Calculated properties

We ran HSE on Cs$_2$SrSn$_2$Se$_3$S [Cm] and found that its calculated bandgap is 1.29 eV.

When V5Ni [P2/m] (+0.5% biaxial strain in the (001) plane) is calculated with BEEF-vdW, the calculated bandgap is 0.00 eV.

When the Co-Ni-Al compound CoNi$_3$Al$_2$ [P2/m] is calculated with vdW-DF, the total magnetic moment per atom is 0.27 μB per atom.

We ran r2SCAN+D3(BJ)-ATM on Ag$_2$SeI$_4$ [I4/m] (remark: without LO-TO splitting) and found that its highest-frequency Γ mode without LO–TO splitting is 142 1/cm.

When TiTa4NbC6 [P3m1] is calculated with HSE12s, the calculated bandgap is 0.00 eV.

When Mg$_2$BeBN$_3$ [P6$_3$/mmc] is calculated with SevenNet-0 (machine-learned potential), the average volume per atom is 10.9 Å³/atom.

When YGaCu2Te4 [P2/m] is calculated with r²SCAN, the average nearest-neighbor distance at the 6-coordinate Ga site is 2.908 angstrom.

When Rb$_4$I$_3$BrF$_4$ [Amm2] ([001] axis strained uniaxially by +1.5%) is calculated with GGA-PBEsol, the average volume per atom is 29.0 Å³/atom.

When Hf2Pt2ZnHg [P-1] is calculated with MACE-MPA-0 (machine-learned potential), the average volume per atom is 18.1 Å³/atom.

We ran MACE-MPA-0 (machine-learned potential) on scandium bismuth sulfide (ScBiS$_2$) [C2/c] ([010] axis strained uniaxially by -1.6%) and found that its lowest q = 0 optical phonon frequency ν$_{opt}$ (minus sign if imaginary) is 37.50 1/cm.

We ran vdW-DF2 on Ga$_4$NP$_2$Sb [P3m1] ([1$\bar{1}$00] axis strained uniaxially by +1%) and found that its calculated bandgap is 0.00 eV.

When the Pd-In-Cu compound Pd$_2$InCu$_3$ [P4/mmm] is calculated with GGA-PBEsol (remark: without LO-TO splitting), the highest-frequency Γ mode without LO–TO splitting is 209 1/cm.